DFT results

Q: What does PET-OMAD-S (machine-learned potential) give for HfTi2N3 (I4/mmm) (remark: without LO-TO splitting)?
A: The highest zone-center phonon is 599 cm-1.

Task: estimate the PET-OMat-S (machine-learned potential) result for PtSi4 (P4/nbm) (remark: without LO-TO splitting).
Answer: highest zone-center phonon 350 cm-1

Task: estimate the MACE-MPA-0 (machine-learned potential) result for TiMoN (I-4m2) (remark: without LO-TO splitting).
Answer: highest zone-center phonon 592 cm-1

Q: What does MEAM (force field) give for Fe2CoNi (P4/mmm) (remark: without LO-TO splitting)?
A: The highest zone-center phonon is 282 cm-1.

Q: What does DFT (PBEsol) give for AgCu2Sn (Cmcm) (remark: without LO-TO splitting)?
A: The highest zone-center phonon is 200 cm-1.

Task: estimate the MACE-MPA-0 (machine-learned potential) result for ordered In0.8Al0.2P0.8Sb0.2 (Cm) (remark: without LO-TO splitting).
Answer: highest zone-center phonon 405 cm-1

Task: estimate the SevenNet-l3i5 (machine-learned potential) result for Zn3STe2 (I-4m2) (remark: without LO-TO splitting).
Answer: highest zone-center phonon 250 cm-1

Task: estimate the MACE-MPA-0 (machine-learned potential) result for HfMoC (P3m1) (remark: without LO-TO splitting).
Answer: highest zone-center phonon 476 cm-1

Task: estimate the DFT (PBE) result for Co2AgCu (P4mm) (remark: without LO-TO splitting).
Answer: highest zone-center phonon 255 cm-1

Task: estimate the DFT (PBE) result for RuCu2Al6 (P-3m1) (remark: without LO-TO splitting).
Answer: highest zone-center phonon 294 cm-1

Q: What does PET-OMat-S (machine-learned potential) give for GeSi4C (Imm2) (remark: without LO-TO splitting)?
A: The highest zone-center phonon is 573 cm-1.

Task: estimate the SevenNet-0 (machine-learned potential) result for HfZrTiN3 (Imm2) (remark: without LO-TO splitting).
Answer: highest zone-center phonon 482 cm-1

Q: What does SevenNet-0 (machine-learned potential) give for FeNiTlS2 (I-4m2) (remark: not the ground state; without LO-TO splitting)?
A: The highest zone-center phonon is 301 cm-1.

Task: estimate the SevenNet-0 (machine-learned potential) result for ordered Hg0.5Zn0.5S (P3m1) (remark: without LO-TO splitting).
Answer: highest zone-center phonon 290 cm-1

Task: estimate the DFT (PBE) result for ordered Sc0.6In0.4N (C2/m) (remark: without LO-TO splitting).
Answer: highest zone-center phonon 560 cm-1

Task: estimate the DFT (PBEsol) result for Cd2HgSeTe2 (P3m1) (remark: without LO-TO splitting).
Answer: highest zone-center phonon 165 cm-1